DFT results

## Al(C2H5)2(Cp)* ⟶ Al(C2H5)2* + (Cp)* on Al/Co-terminated CoAl (110)
harmonic transition-state theory on r2SCAN+rVV10//rev-vdW-DF2 results
remark: the same calculation in rev-vdW-DF2 missed its lab check on barriers; an adsorbate's ring lies on the surface, and has nearly left its metal; the program warned about an electronic state; no saddle was found on the path; the slab's lower magnetic state isn't used
base-10 logarithm of the forward reaction rate constant in s⁻¹ at 200 °C: 7.1
base-10 logarithm of the forward reaction rate constant in s⁻¹ at 300 °C: 8.6
base-10 logarithm of the forward reaction rate constant in s⁻¹ at 400 °C: 9.6

## isolated Ta atom on suspended defect-free single-layer 2H-MoS2, strained 6% biaxially in tension
HSE06+rVV10 on r2SCAN+rVV10 geometries results
remark: the same calculation in r2SCAN+rVV10 missed its lab check; the top is a crossing of two electronic states
penetration transition-state energy vs. free atom: -5.70 eV

## amorphous SiO2 with a monoclinic HfO2(001) overlayer, O atom (bonded to 4 Hf at 2.11 to 2.32 Å; 2.5 Å from the defect's centre; 2.5 Å into the monoclinic HfO2 from the interface) at an O vacancy (charge 0; 3.5 Å into the monoclinic HfO2 from the interface) in a stack
PBEsol ΔSCF on HSE06 geometries results
remark: atoms' shifts narrowly missed their lab check; one small model of the interface
O 1s core-level shift relative to the mean binding energy inside the defect-free monoclinic HfO2: 0.60 eV
O 1s binding-energy shift excluding final-state screening, referenced to the average inside monoclinic HfO2 without the defect: 0.60 eV
final-state contribution to the O 1s core-level shift relative to the average line inside defect-free monoclinic HfO2: 0.00 eV

## gaseous Mn(acac), name: (acetylacetonato)manganese
ωB97M-V//ωB97X-D3(BJ) results
remark: not checked against measurements
adiabatic ionisation energy: 6.12 eV

## amorphous Hf2Si2O5N2, reaction Si-O + HCl → Si-Cl + H-O of one molecule with one Si-O bond, at one 1.6 Å bond picked for a low transition state and for a low product, with the attacked Si bonded to 3 O and 1 N, and the leaving O to 1 Si and 1 Hf at an angle of 137° to the bond
PBE0-D3(BJ) on r2SCAN+rVV10 geometries results
remark: barely checked against measurements; a learned potential made the glass; probably about 0.2 eV too low, to judge by coupled cluster on molecules; the search is unsure in glasses with a metal; includes the molecule's move from another atom, where it may react more easily; the attacked bond doesn't fully break; a higher saddle may lie on the way
activation barrier ΔE‡ referenced to the molecule's most stable precursor state at the bond: 0.39 eV

## gas-phase silylation Ti(N(CH3)2)2Cl2 + Si2H6 → Ti(N(CH3)2)(SiH3)Cl2 + SiH3N(CH3)2
ωB97X-D3(BJ) results
ΔS‡ (298 K, 1 bar, singlet path, vs. separated reactants): -217.1 J/(mol K)
zero-point vibrational energy contribution to the enthalpy of activation from separated reactants along the singlet path: 12.5 kJ/mol

## alpha-Ga2O3 [R-3c], K on the Ga site (K_Ga)
r2SCAN results
N_unpaired (q = -1): 1
N_unpaired (q = -2): 0.0

## initially bare Au(111), after adsorbing 10.3 O per nm², removal of one surface atom as AuO(g), 0.87 nm² cell
rev-vdW-DF2//r2SCAN+rVV10 results
remark: not checked against measurements; a rebuilt layer, which a real surface needn't reach; an upper bound
lowest-energy removal cost among the sites examined, any ligands taken off the surface: 4.45 eV